r2SCAN+rVV10 predicts that Fe substituting for Mo in molybdic anhydride-II (P21/m) (1/8 substitution) has a maximum local spin moment of 3.872 Bohr magnetons.

r²SCAN gives Ba6Mn6Zn6Se17S (Cm) (remark: not the ground state) a maximum local spin moment of 4.599 Bohr magnetons.

r²SCAN predicts that a neutral Sr vacancy (site 1 of 3) in strontium titanium ruthenium oxide Sr3TiRuO7 (I4mm) (48-atom simulation cell) has a maximum local spin moment of 1.474 Bohr magnetons.

DFT-LDA gives Ti4MnSe8 (R-3m) a maximum local spin moment of 4.469 Bohr magnetons.

HISS predicts that Sc substituting for Co in fct CoPt (1/16 substitution) has a maximum local spin moment of 2.500 Bohr magnetons.

r²SCAN gives the cadmium indium aluminum nitride CdIn11Al12N24 (Amm2) (remark: doubtful: the moment doesn't fit the electron count, so bands are partly filled on this k-mesh) a maximum local spin moment of 0.192 Bohr magnetons.

HSE predicts that a (010) surface slab of manganese silver aluminum sulfide Mn2Ag2AlS6 (~10 Å thick, indexed on the ordered crystal's axes, outermost S replaced by Se) has a maximum local spin moment of 3.344 Bohr magnetons.

PBEsol+U gives the (001) surface of CoVO4 (C2/m) (5.9 Å film) a maximum local spin moment of 2.595 Bohr magnetons.

BEEF-vdW predicts that the (110) surface of NbCo2Ga (Fm-3m) (6.2 Å film) (remark: doubtful) has a maximum local spin moment of 0.325 Bohr magnetons.

SOGGA gives the (001) face of NaCuF3 (sodium trifluorocuprate) (Pnma) (d_slab = 10.7 Å) a maximum local spin moment of 0.689 Bohr magnetons.

Hartree-Fock gives vanadium substituting for Sn in chalcopyrite-type zinc tin antimonide (10% V substitution) a maximum local spin moment of 2.204 Bohr magnetons.

GGA-PBEsol predicts that the manganese nickel fluoride MnNiF6 (R-3) has a maximum local spin moment of 2.583 Bohr magnetons.

r²SCAN gives Zr substituting for Ca (site 2 of 2) in two-layer pseudowollastonite (CaSiO3) (C2/c) (1 in 6) (remark: doubtful: two programs disagree under PBEsol) a maximum local spin moment of 1.042 Bohr magnetons.

GGA-PBEsol predicts that C substituting for O (site 1 of 2) in ZnTa2O6 (zinc tantalate) (P42/mnm) (8.33% C substitution) (remark: doubtful: two programs disagree under PBEsol) has a maximum local spin moment of 0.947 Bohr magnetons.

r2SCAN+rVV10 gives the palladium bismuth manganese oxide PdBi2MnO6 (R3) (remark: not the ground state) a maximum local spin moment of 2.899 Bohr magnetons.

BEEF-vdW gives a (110) surface slab of Ti-V-Co-Al compound TiVCoAl (~8 Å thick) a maximum local spin moment of 2.120 Bohr magnetons.